DFT-PBEsol run on Ag2PdSn (P3m1, no. 156) (remark: doubtful) finished: mean Fermi velocity ⟨vF⟩ = 7.855 10⁵ m/s
DFT-PBEsol run on InGaNSb (P3m1, no. 156) (remark: doubtful) finished: mean Fermi velocity ⟨vF⟩ = 3.924 10⁵ m/s
DFT-PBE run on VSe2 (P-3m1, no. 164) (remark: doubtful) finished: mean Fermi velocity ⟨vF⟩ = 3.492 10⁵ m/s
DFT-PBE run on L11 NiCu (R-3m, no. 166) finished: mean Fermi velocity ⟨vF⟩ = 3.516 10⁵ m/s, highest spin magnetic moment among all atomic sites = 0.058 μ_B
DFT-PBEsol run on TlHg3 (Pm-3m, no. 221) (remark: doubtful) finished: mean Fermi velocity ⟨vF⟩ = 13.05 10⁵ m/s
DFT-PBEsol run on α-Zr (P63/mmc) (remark: doubtful) finished: mean Fermi velocity ⟨vF⟩ = 3.083 10⁵ m/s
SCAN run on Fe2OS (R3m) finished: mean Fermi velocity ⟨vF⟩ = 1.478 10⁵ m/s, highest spin magnetic moment among all atomic sites = 3.348 μ_B
DFT-PBEsol run on L12 Fe3Ni, -2.4% biaxial strain in the (111) plane (remark: doubtful) finished: mean Fermi velocity ⟨vF⟩ = 2.412 10⁵ m/s, strain energy Es = 17.72 meV/atom
vdW-DF-C09 run on B2 IrAl, at 4 GPa finished: mean Fermi velocity ⟨vF⟩ = 4.576 10⁵ m/s
SCAN run on GaInAsN (R3m, no. 160) (remark: doubtful) finished: mean Fermi velocity ⟨vF⟩ = 3.661 10⁵ m/s
DFT (LDA) run on Se (Pmc21, no. 26), at 1.5 GPa (remark: doubtful) finished: mean Fermi velocity ⟨vF⟩ = 11.71 10⁵ m/s
PW91 run on Hf2AgCd (P4mm, no. 99), +3% biaxial strain in the (001) plane finished: mean Fermi velocity ⟨vF⟩ = 5.281 10⁵ m/s, strain energy Es = 9.641 meV/atom, ⟨σ∥⟩ (tension positive) = 2.506 GPa
DFT (r2SCAN) run on B2 AgGd (Pm-3m, no. 221) finished: mean Fermi velocity ⟨vF⟩ = 4.294 10⁵ m/s, highest spin magnetic moment among all atomic sites = 6.959 μ_B
PW91 run on NiAs-type NiTe (P63/mmc), -1.5% biaxial strain in the (0001) plane, other dimensions held (remark: doubtful) finished: mean Fermi velocity ⟨vF⟩ = 4.868 10⁵ m/s
DFT (LDA) run on CsCl-type InSe (Pm-3m) finished: mean Fermi velocity ⟨vF⟩ = 7.649 10⁵ m/s
revPBE run on Nb3Sn (Pm-3m, no. 221) (remark: doubtful) finished: mean Fermi velocity ⟨vF⟩ = 2.926 10⁵ m/s